tetragonal Pd₂Ag₅Cd in I4/mmm by PBE → total magnetic moment per atom 0.00 μ_B/atom
monoclinic Nb₂O₄(TeO₃) in C2 by r2SCAN+D4 → total magnetic moment per atom 0.00 μ_B/atom
monoclinic tristrontium tungstate in P2₁/c by r2SCAN → total magnetic moment per atom 0.00 μ_B/atom
tetragonal strontium copper borate in I-42m by r2SCAN → total magnetic moment per atom 0.00 μ_B/atom
tetragonal Ra₂BiNbO₆ in I4/m by r2SCAN → total magnetic moment per atom 0.00 μ_B/atom
orthorhombic RaBaNi₂O₆ in Pmmn by r2SCAN+U → total magnetic moment per atom 0.00 μ_B/atom
trigonal K₄Na₄Ni₃Ga₄ in P-3m1 by r2SCAN+rVV10 → total magnetic moment per atom 0.00 μ_B/atom
BaSnP2S6 in Pc by r2SCAN+rVV10 → total magnetic moment per atom 0.00 μ_B/atom
monoclinic HfZrSeS₅ in Pm by r2SCAN+rVV10 → total magnetic moment per atom 0.00 μ_B/atom
monoclinic potassium diiodoaurate(I) in C2/m by r2SCAN+rVV10 → total magnetic moment per atom 0.00 μ_B/atom
KLaRu4P4 in P4/mmm by r2SCAN → total magnetic moment per atom 0.00 μ_B/atom
tetragonal Cs₂RbKCl₄ in P4/mmm by r2SCAN+rVV10 → total magnetic moment per atom 0.00 μ_B/atom